With PET-OMAD-S (machine-learned potential), we obtain for the (111) surface of vacancy-ordered double perovskite Rb2WCl6 (Fm-3m) (5.7 Å film) a surface energy of 0.1 J/m2.

Calculations on the (11-20) surface of Cd2HgS2Te (P3m1) (6.4 Å film) with DFT (PBEsol) yield an electron affinity of 4.1 eV.

Calculations on orthorhombic vanadium tungsten silicide VWSi4 (Cmmm) with DFT (PBEsol) yield an energy of formation of -0.5 eV/atom.

With DFT (r2SCAN), we obtain for the hcp Au(10-10) surface (5.0 Å slab) (remark: doubtful: it includes the strain energy of another functional's geometry) a surface energy of 0.7 J/m2. In the lab, Au (Fm-3m) shows a mean surface energy of 1.41 J/m² (near melting point).

With DFT (PBE), we obtain for the α-AlLiO2(11-20) surface (R-3m) (8.5 Å slab) an ionization energy of 5.9 eV.

Calculations on monoclinic vanadium tungsten oxide V2WO8 (P2) with DFT (r2SCAN) yield a theoretical band gap of 1.3 eV.

With DFT (PBE), we obtain for the trigonal Sn2GeSeTe2(11-20) surface (P3m1) (8.7 Å slab) an ionization energy of 4.7 eV.

Calculations on the alpha-cristobalite SiO2(001) surface (P41212) (12.4 Å slab) with DFT-LDA (remark: doubtful: it includes the strain energy of another functional's geometry) yield a surface energy of 2.1 J/m2. Experiment gives SiO2 (phase not stated) a mean surface energy of 0.2577 J/m² (powder, filler surface in air, sum of dispersion and polar components, gravimetric wetting measurement).

With DFT (PBEsol), we obtain for S on the Cl site (SCl) in rhombohedral lithium chloride LiCl (R-3m) (12.5% S doping, +1% biaxial strain in the (111) plane) a net spin moment of the cell of 1 μB and a largest spin moment on one atom of 0.532 μB.

With HSEsol, we obtain for orthorhombic Nb2Pb4AlScO12 (Amm2) a theoretical band gap of 3.4 eV.

Calculations on the neutral S self-interstitial (S_i) in trigonal Ga3InSe3S (P3m1) (32-atom simulation cell) with DFT (r2SCAN) yield a theoretical gap between filled and empty levels of 1.099 eV.

With DFT (r2SCAN), we obtain for monoclinic Cd6ZnMgS3Se5 (Cm) (remark: doubtful: it includes the strain energy of another functional's geometry) an energy of mixing from Mg2Cd6S3Se5 and Zn2Cd6S3Se5 in the Cm structure of -0.398 meV/atom.

With PBE+D3(BJ), we obtain for Si on the Al site (SiAl) (site 2 of 4) in trigonal ordered AlSe0.75S0.25 (P3m1) (substitution level 1/16) (remark: doubtful) a net spin moment of the cell of 0.109 μB and a largest spin moment on one atom of 0.004 μB.

Calculations on a sheet of Bi2Sb2Se3Te3 with DFT (PBE) (remark: doubtful) yield an electron affinity of 5.0 eV.

Calculations on As on the Pb site (AsPb) in rhombohedral gallium lead silicide Ga4PbSi (R3m) (substitution level 1/4) with PET-OMAD-S (machine-learned potential) yield a substitution energy of -0.4 eV.

Calculations on the alpha-MoGe2(001) surface (8.5 Å slab) with DFT (PBE) yield a surface energy of 2.1 J/m2.

Calculations on O substituting for N (site 1 of 2) in beta-Si3N4 (P63/m) (1 in 24) with DFT (r2SCAN) (remark: doubtful) yield a substitution energy of 1.6 eV.

Calculations on the (11-20) surface of Ti2CN (R-3m) (7.5 Å film) with r2SCAN+D3(BJ)-ATM yield a theoretical band gap of 0.0 eV.

With DFT-LDA, we obtain for the Ge(111) surface (H-passivated thin film, t = 19.5 Å) an electron affinity of 4.2 eV.

With DFT (r2SCAN), we obtain for Fe on the W site (FeW) (site 1 of 2) in rhombohedral zirconium tungsten carbide Zr2W2C3 (R3m) (substitution level 1/8) (remark: doubtful: it includes the strain energy of another functional's geometry) a substitution energy of 1.1 eV.

With CHGNet 0.3.0 (machine-learned potential), we obtain for the (010) surface of Ta2O5 (Cmmm) (6.5 Å film) a surface energy of 0.5 J/m2.

Calculations on the cubic CdS(110) surface (F-43m) (12.4 Å slab) with DFT (r2SCAN) yield an electron affinity of 4.3 eV. Measurements on CdS (P63mc) find an electron affinity of 4.5 eV (n-type).

With DFT (PBE), we obtain for the rhombohedral ordered Hf0.5Ti0.5H2(11-20) surface (R-3m) (6.6 Å slab) a distance between the film's outermost nuclei of 5.200 Å and a shortest distance between two atoms of 1.812 Å.

Calculations on the orthorhombic titanium vanadium oxide TiVO4(100) surface (Cmmm) (9.8 Å slab) with DFT (PBE) yield a mean distance to the nearest neighbour of 1.868 Å, a distance between the film's outermost nuclei of 8.976 Å and a shortest distance between two atoms of 1.781 Å.